Computed values

Crystal & Symmetry & System & Method & Remark & Result \\
\hline
Ta$_4$Ru & I4/m & (100) face, 10.8 Å film & DFT-HSE06 & - & E$_{vac}$ − E$_F$ 3.8 eV \\
Hf$_2$S$_2$SeTe & Pm & sheet, 2 layers & HSEsol & - & theoretical E$_g$ 0.4 eV \\
Sr5PtAg2 & P-1 & Pd substituting for Pt, 1 in 4 & DFT (LDA) & doubtful: it includes the strain energy of another functional's geometry & energy of substitution 0.5 eV \\
FeCo$_2$F$_6$ & P$\bar{3}$1m & Al$_{\mathrm{Co}}$ defect, 1 in 6 & OFR2 & doubtful: the cells may differ in a second way, such as a distortion that only some of them made, so their differences needn't come from the stated change & density of states N(E) averaged over approximately E$_F$ ± 0.4 eV 0.351 states/eV per atom; DOS spin polarization near E$_F$ -17.11 % \\
RbBaBr$_3$ & Pmmn & (100) face, 12.2 Å film & vdW-DF3-opt2 & - & IP 5.6 eV \\
LaInOSe$_2$ & P4/nmm & (100) face, 4.1 Å film & DFT (LDA) & - & EA 3.8 eV \\
YScIn$_2$N$_4$ & P2$_1$/m & - & SevenNet-l3i5 (machine-learned potential) & - & bulk modulus K 161 GPa \\
AlGaSe$_3$ & Cc & - & DFT-HSE06 & - & enthalpy of formation -0.9 eV atom⁻¹ \\
SbSe$_2$ & C2/m & sheet, 4 layers & PET-OMat-S+D3(BJ) (machine-learned potential) & - & energy of cleavage 0.5 J/m² \\
Pd3Ni7 & C2/m & (100) surface, 19.1 Å film & PET-OMat-S (machine-learned potential) & - & surface energy per unit area 2.0 J/m² \\
Y2SeSTe & Imm2 & - & DFT-r2SCAN & - & theoretical E$_g$ 2.0 eV \\
Li$_2$PdTeO$_6$ & R3 & Br$_{\mathrm{Te}}$ defect, 1 in 4 & r2SCAN+rVV10 & - & theoretical largest E$_g$ near the Fermi energy 0.763 eV; theoretical E$_{gap}$ (HOMO-LUMO) 0.694 eV \\
SrMgLaIn & F-43m & - & r2SCAN+rVV10 & - & average volume per atom 32 A^3/atom \\
Na$_2$TiTeO$_6$ & R3 & N$_{\mathrm{O}}$ defect (site 2 of 2), 1 in 18 & DFT-r2SCAN & - & net spin magnetization integrated over the cell 1 Bohr magnetons; largest atomic spin magnetic moment 0.720 Bohr magnetons \\
LaMn$_4$Al$_8$ & I4/mmm & - & DFT-PBEsol & not the ground state & density of states N(E) averaged over approximately E$_F$ ± 0.4 eV 0.742 states/eV per atom; DOS spin polarization near E$_F$ -10.78 %; largest atomic spin magnetic moment 2.172 Bohr magnetons \\
Ta$_2$W$_4$CN$_5$ & P3m1 & Vac$_{\mathrm{W}}^{0}$ defect (site 1 of 4), 48-atom cell, from the pure elements & DFT-HSE06 & doubtful: it includes the strain energy of another functional's geometry & energy of formation 1.0 eV \\
BaMg$_2$Au & R3m & (11$\bar{2}$0) face, 9.6 Å film & DFT-r2SCAN & - & average nearest-neighbour interatomic distance 2.884 Å; film thickness measured between the outermost atomic centers 7.769 Å; shortest interatomic distance 2.666 Å \\
Y$_2$ZnSn & P2$_1$/m & (100) face, 11.2 Å film & DFT-HSE06 & - & E$_{vac}$ − E$_F$ 3.8 eV \\
Hf$_2$CSb & P6$_3$/mmc & (11$\bar{2}$0) face, 8.4 Å film & DFT-HSE06 & - & E$_{vac}$ − E$_F$ 4.1 eV \\
Ga$_8$PAs$_7$ & P2 & In$_{\mathrm{Ga}}$ defect (site 3 of 4), 1 in 16 & DFT-HSE06 & doubtful: it includes the strain energy of another functional's geometry & energy of substitution 0.4 eV \\
Ta2Te3 & - & neutral Ta vacancy (11-fold site) in a sheet, 30-atom cell & DFT-PBEsol & - & density of states N(E) averaged over approximately E$_F$ ± 0.4 eV 0.420 states/eV per atom \\
Na$_4$LiI$_5$ & R$\bar{3}$m & Vac$_{\mathrm{I}}^{0}$ defect (site 3 of 3), 30-atom cell & DFT-PBEsol & doubtful: the moment doesn't fit the electron count, so bands are partly filled on this k-mesh & net spin magnetization integrated over the cell 0.876 Bohr magnetons; largest atomic spin magnetic moment 0.039 Bohr magnetons \\
CaNi2Ga2 & I4/mmm & (100) surface, 4.1 Å film & DFT-HSE06 & doubtful: it includes the strain energy of another functional's geometry & surface energy per unit area 1.1 J/m² \\
Ge$_8$SSe$_7$ & Pm & Ga$_{\mathrm{Ge}}$ defect (site 4 of 6), 6.25% Ga & r2SCAN+rVV10 & - & lattice parameter a 4.591 Å; unit cell dimension b 7.490 Å; unit cell dimension c 10.78 Å; average distance from the dopant site to its 3 nearest neighbors 2.568 Å; change in cell volume per atom -1.248 % \\